Simulation summary

formula  system  functional  remark  result
amorphous gallium-zinc oxide (1:2 Ga:Zn)  Zn atom (neighbours O at 1.86, 1.93 and 1.94 Å; nearest metal Ga at 2.84 Å; 2.45 Å from the defect) at an O vacancy (charge +1; the missing O was bonded to 4 Zn; nearest metals Zn at 1.8 Å, Zn at 2.4 Å, Zn at 2.5 Å, Zn at 2.5 Å and Ga at 3.2 Å)  HSE06 on r2SCAN geometries  not checked against measurements; a learned potential made the glass; the isotropic part lacks core polarization; this form is never the stable one in HSE06  A_iso(⁶⁷Zn) 24.6 MHz; principal ⁶⁷Zn HFCC (smallest in magnitude) 22.3 MHz; principal ⁶⁷Zn hyperfine coupling constant of intermediate magnitude 22.8 MHz; largest-magnitude principal component of the zinc-67 hyperfine interaction 28.6 MHz
amorphous InGaZnO4  Zn atom (neighbours O at 1.87, 1.99, 2.00 and 2.02 Å; H at 1.84 Å; nearest metal Zn at 2.82 Å; 1.84 Å from the defect) at an O vacancy holding two H (charge +1; as two H on metals; the missing O was bonded to 2 In, 1 Ga and 1 Zn; nearest metals Ga at 2.1 Å, In at 2.2 Å, Zn at 2.3 Å, In at 2.5 Å and Zn at 3.2 Å)  DFT (r2SCAN)  a learned potential made the glass; the structure isn't a minimum in HSE06; the isotropic part lacks core polarization; this form is never the stable one in HSE06  A_iso(⁶⁷Zn) -53.9 MHz; principal ⁶⁷Zn HFCC (smallest in magnitude) -43.0 MHz; principal ⁶⁷Zn hyperfine coupling constant of intermediate magnitude -46.9 MHz; largest-magnitude principal component of the zinc-67 hyperfine interaction -71.8 MHz
amorphous In-Ga-Zn oxide (In:Ga:Zn = 1:3:6)  metal with the most spin at an O vacancy holding one H (charge 0; with one electron trapped on metals)  DFT (r2SCAN)  not checked against measurements; a learned potential made the glass; the isotropic part lacks core polarization; such forms are almost never the stable ones; most sites may ionize in a larger cell  isotropic ⁶⁷Zn hyperfine coupling (mean over 5 sites where that is Zn) 364 MHz; isotropic ⁶⁷Zn hyperfine coupling (lowest of 5 sites where that is Zn) 263 MHz; isotropic ⁶⁷Zn hyperfine coupling (highest of 5 sites where that is Zn) 451 MHz; scatter (1σ) of the isotropic ⁶⁷Zn hyperfine coupling (over 5 sites where that is Zn) 75 MHz
amorphous mixed oxide of indium, gallium and zinc in the atomic proportions 1:1:2  Zn atom (neighbours O at 1.87, 1.88 and 2.06 Å; nearest metal In at 2.81 Å; 2.02 Å from the defect) at an O vacancy (charge +1; the missing O was bonded to 3 In and 1 Zn; nearest metals In at 2.0 Å, Zn at 2.0 Å, In at 2.4 Å, In at 2.8 Å and Zn at 3.7 Å)  LAK on r2SCAN geometries  not checked against measurements; a learned potential made the glass; the isotropic part lacks core polarization; this form is never the stable one in HSE06  A_iso(⁶⁷Zn) 88.0 MHz; principal ⁶⁷Zn HFCC (smallest in magnitude) 77.0 MHz; principal ⁶⁷Zn hyperfine coupling constant of intermediate magnitude 81.0 MHz; largest-magnitude principal component of the zinc-67 hyperfine interaction 105 MHz
amorphous mixed oxide of indium, gallium and zinc in the atomic proportions 5:1:6  Zn atom (neighbours O at 1.97, 1.99, 2.00 and 2.01 Å; nearest metal Zn at 2.64 Å; 4.08 Å from the defect) at an O vacancy (charge +1; the missing O was bonded to 1 In and 3 Zn; nearest metals In at 1.6 Å, Zn at 2.0 Å, Zn at 2.2 Å, Zn at 2.6 Å and Zn at 3.0 Å)  DFT (r2SCAN)  not checked against measurements; a learned potential made the glass; the isotropic part lacks core polarization; this form is never the stable one in HSE06  A_iso(⁶⁷Zn) 10.5 MHz; principal ⁶⁷Zn HFCC (smallest in magnitude) 9.6 MHz; principal ⁶⁷Zn hyperfine coupling constant of intermediate magnitude 10.1 MHz; largest-magnitude principal component of the zinc-67 hyperfine interaction 12.0 MHz
amorphous gallium-zinc oxide (1:1 Ga:Zn)  Zn atom (neighbours O at 1.98, 2.01, 2.08 and 2.14 Å; nearest metal Ga at 2.91 Å; 2.14 Å from the defect) at an O vacancy (charge +1; the missing O was bonded to 2 Ga and 1 Zn; nearest metals Ga at 1.8 Å, Zn at 2.1 Å, Ga at 2.6 Å, Zn at 3.2 Å and Ga at 3.5 Å)  HSE06 on r2SCAN geometries  not checked against measurements; a learned potential made the glass; the isotropic part lacks core polarization; this form is never the stable one in HSE06  A_iso(⁶⁷Zn) 55.6 MHz; principal ⁶⁷Zn HFCC (smallest in magnitude) 51.0 MHz; principal ⁶⁷Zn hyperfine coupling constant of intermediate magnitude 53.0 MHz; largest-magnitude principal component of the zinc-67 hyperfine interaction 62.9 MHz
amorphous mixed oxide of indium, gallium and zinc in the atomic proportions 1:4:1  Zn atom (neighbours O at 1.98, 2.02, 2.07, 2.09 and 2.26 Å; nearest metal Zn at 2.87 Å; 4.93 Å from the defect) at an O vacancy (charge +1; the missing O was bonded to 1 In and 2 Ga; nearest metals In at 1.4 Å, Ga at 1.8 Å, Ga at 3.2 Å, Ga at 3.3 Å and Ga at 3.4 Å)  DFT (r2SCAN)  not checked against measurements; a learned potential made the glass; the isotropic part lacks core polarization; this form is never the stable one in HSE06  A_iso(⁶⁷Zn) 12.9 MHz; principal ⁶⁷Zn HFCC (smallest in magnitude) 12.0 MHz; principal ⁶⁷Zn hyperfine coupling constant of intermediate magnitude 12.3 MHz; largest-magnitude principal component of the zinc-67 hyperfine interaction 14.5 MHz
amorphous mixed oxide of indium, gallium and zinc in the atomic proportions 3:1:2  Zn atom (neighbours O at 1.89, 1.99 and 2.06 Å; nearest metal Zn at 2.82 Å; 2.08 Å from the defect) with the most spin in its sphere at an O vacancy (charge +1; the missing O was bonded to 1 In, 1 Ga and 2 Zn; nearest metals Zn at 2.1 Å, Zn at 2.1 Å, In at 2.5 Å, Ga at 2.9 Å and Ga at 3.2 Å)  DFT (r2SCAN)  not checked against measurements; a learned potential made the glass; it may ionize in a larger cell; the isotropic part lacks core polarization; this form is never the stable one in HSE06  A_iso(⁶⁷Zn) 285 MHz; principal ⁶⁷Zn HFCC (smallest in magnitude) 277 MHz; principal ⁶⁷Zn hyperfine coupling constant of intermediate magnitude 279 MHz; largest-magnitude principal component of the zinc-67 hyperfine interaction 300 MHz